Computed values

We ran r²SCAN on a dilute Mg dopant on a Ta site (MgTa) in cubic tantalum(IV) carbide (remark: with a chemical potential of -1.38 eV for the replaced atom) and found that its enthalpy of dissolution of the solute from its elemental form is -0.29 eV.
When a Cl dopant on an O site (ClO) in cubic perovskite strontium metasilicate (defect formation energy minimized over growth conditions) is calculated with r²SCAN with HSE06 band edges, the defect formation energy at the valence band maximum (q = +1) is 1.66 eV and the defect formation energy at the valence band maximum (q = 0) is 6.36 eV.
We ran r²SCAN+rVV10 on a (02-21) slab of rhombohedral VAg3Se3S (space group R3m, No. 160) (outermost layer V, subsurface S, from the bulk band edges) and found that its electron affinity is 4.15 eV.
We ran r²SCAN on a (011) slab of triclinic Ba3Si2B6O16 (space group P-1, No. 2) (outermost layer O, subsurface BO2, from the bulk band edges) and found that its electron affinity is 0.65 eV.